r²SCAN+U predicts that Mn2Mo2O9 in R-3, No. 148 has a volume of 21 Å³ per atom. r2SCAN gives Ti3BeN in Cmcm, No. 63 an incompressibility of 165 GPa.